Computed values

DFT (LDA) gives Hg2SSe in Amm2 (remark: doubtful: it relaxed to a cell whose proportions differ from the given one's by over 8%) an atomic volume of 21 Å³ per atom.

DFT-PBEsol predicts that zinc tin nitride in P3m1 has a unit cell dimension a of 3.381 angstrom, a unit cell dimension c of 5.463 angstrom, a theoretical density of 6.511 g/cc and an average nearest-neighbor distance of 2.039 angstrom.

PET-MAD-S 1.6 (machine-learned potential) predicts that SnSi2 in Imma (on the lattice of GeSi2) has a Hill shear modulus of 38.69 GPa and a VRH-averaged elastic modulus E of 105.6 GPa.

DFT-PBEsol gives LaB2 in P6/mmm a minimum optical phonon frequency ω_min at the Γ point (imaginary modes negative) of 283.2 cm-1.

PET-OMat-S (machine-learned potential) predicts that TiNbRuCo in P4mm has a Hill shear modulus of 72.71 GPa, a VRH-averaged elastic modulus E of 193.0 GPa, a stiffness matrix element C11 of 279.9 GPa, a stiffness matrix element C12 of 114.3 GPa, a stiffness matrix element C13 of 153.3 GPa and a stiffness matrix element C33 of 276.5 GPa.

PET-OMat-S (machine-learned potential) gives AuPdAl4 in Cccm a formation energy of -0.4 eV atom⁻¹.

MACE-MPA-0 (machine-learned potential) gives GaBPSb in Pmm2 an atomic volume of 19 Å³ per atom.

GFN1-xTB (tight binding) predicts that CoNi3GeSi3 in Pm (+2% biaxial strain in the (010) plane) (remark: doubtful: it relaxed to a cell whose proportions differ from the given one's by over 8%) has a strain energy per atom of 3.842 meV/atom and a mean in-plane stress (negative in compression) of 2.310 GPa.

DFT (r2SCAN) predicts that Ga2InAl2N5 in R3m (+2% biaxial strain in the (0001) plane, other dimensions held) has a computed min. direct gap of 2.796 eV.

DFT (r2SCAN) predicts that scandium(III) phosphate in I-4 (+2.4% biaxial strain in the (001) plane) has a conduction-band effective mass of 1.01 m₀.

DFT-PBEsol predicts that InAlPSb in P3m1 (+2.25% biaxial strain in the (11-20) plane, other dimensions held) has a minimum optical phonon frequency ω_min at the Γ point (imaginary modes negative) of 49.50 cm-1.

MACE-MPA-0 (machine-learned potential) gives Er3AlN in Pm-3m an atomic volume of 21 Å³ per atom.